1. BiIn2O6Sb (space group Pmn2_1), -1% strain applied along the [001] axis: WC calculated smallest direct gap 2.043 eV
2. hafnium titanate (space group P2/c), using the HfZrO4 cell parameters: HSE calculated smallest direct gap 4.224 eV
3. SrTiV2O8 (space group P-3m1): r2SCAN0 calculated smallest direct gap 4.915 eV
4. Ba3Ge2S8Sr (space group Pm), using the Ba3SrGe2Se8 cell parameters: WC calculated smallest direct gap 2.233 eV
5. silicon diselenide (space group Ibam): GW (G0W0@HSE06) calculated smallest direct gap 4.157 eV
6. BiNa2O6Ta (space group R3), biaxial ε_∥ = -1.6%, (10-10) plane: GGA-PBEsol calculated smallest direct gap 1.772 eV
7. Br2FrK2ORb (space group I4mm), using the FrRbK2OI2 cell parameters: HSE calculated smallest direct gap 2.141 eV
8. RbS2Y (space group P6_3/mmc), biaxial ε_∥ = +2.25%, (10-10) plane: WC calculated smallest direct gap 2.876 eV
9. Y2CN2O2 (space group P-3m1): r²SCAN calculated smallest direct gap 4.383 eV
10. GeI4Si3Te4 (space group P1), biaxial ε_∥ = -1.5%, (010) plane: HSE06+D3(BJ) calculated smallest direct gap 1.308 eV, energy relative to the unstrained cell 1.802 meV/atom, mean in-plane stress, positive in tension -0.621 GPa
11. Mo2WSe6 (space group Cm), at 0.5 GPa: M06-SX calculated smallest direct gap 1.828 eV
12. MgAlGaO4 (space group Imma): mBJ calculated smallest direct gap 5.588 eV
13. Al5AsGaP5 (space group Cm), biaxial ε_∥ = -2%, (001) plane: r²SCAN calculated smallest direct gap 1.888 eV
14. AsMg2N3 (space group Cmc2_1), using the Mg2SbN3 cell parameters: HSE calculated smallest direct gap 3.380 eV
15. HgS2Zn (space group Pmn2_1), biaxial ε_∥ = +0.75%, (001) plane: PBEsol+D3(BJ) calculated smallest direct gap 0.441 eV
16. BeS3SeZn3 (space group R3m): HSE calculated smallest direct gap 3.539 eV
17. Pb4ZnS3Se2 (space group I4mm): HSE calculated smallest direct gap 1.482 eV, hole mass (harmonic mean over directions) 0.696 m_e
18. spinel ZnGa2O4 (space group Fd-3m), -1.5% uniaxial strain along [111], other dimensions held: LC-ωPBE calculated smallest direct gap 10.18 eV
19. Y2LuAlO6 (space group R-3), on the lattice of La2LuAlO6: DD-r2SCANH calculated smallest direct gap 6.900 eV
20. AuFO2Sr2 (space group R-3m): LAK calculated smallest direct gap 3.067 eV
21. Be2S4SeZn3 (space group I-4m2), strained +3.6% in shear between [100] and [001]: r2SCAN0 calculated smallest direct gap 4.847 eV
22. lead selenide (space group P4/nmm): r2SCAN+rVV10 calculated smallest direct gap 0.904 eV; vs lab value: PbSe (rocksalt, Fm-3m): smallest direct gap 0.29 eV (300 K)
23. HgSe3TeZn3 (space group Pm): HSE calculated smallest direct gap 1.307 eV
24. Na2LaScSeS3 (space group Pm), +2% biaxial strain in the (010) plane, other dimensions held: r2SCAN50 calculated smallest direct gap 5.386 eV, energy relative to the unstrained cell 6.307 meV/atom, mean in-plane stress, positive in tension 2.066 GPa